{"compound": "alpha-quartz SiO₂", "system": "vacancy–P defect pair (V_O–P_Si), charge 0, spin 1/2, about C1 symmetry, nucleus: O with 1 Si at 1.62 Å and 1 P at 1.64 Å, 4.11 Å from the atom with the most spin", "method": "DD-PBE0 on HSE06 geometries", "isotropic ¹⁷O HFCC [MHz]": -94.1, "anisotropic ¹⁷O hyperfine coupling constant b (A∥ = a + 2b) [MHz]": -15.5, "¹⁷O quadrupole coupling constant [MHz]": -6.79, "∫(ρ↑ − ρ↓) dV over the atom's Voronoi cell [electrons]": 0.093}
{"compound": "monoclinic HfO₂", "system": "Mn at the Hf position, charge +1, spin 2, about C1 symmetry, nucleus: O with 1 Mn at 1.86 Å and 2 Hf at 2.08 Å, 1.86 Å from the atom with the most spin", "method": "HSE", "remark": "the ground state is unsure", "isotropic ¹⁷O HFCC [MHz]": 0.77, "anisotropic ¹⁷O hyperfine coupling constant b (A∥ = a + 2b) [MHz]": 4.09, "¹⁷O quadrupole coupling constant [MHz]": -4.95, "η_Q": 0.41, "∫(ρ↑ − ρ↓) dV over the atom's Voronoi cell [electrons]": -0.035, "integrated s spin density inside the atomic PAW sphere [electrons]": -0.001}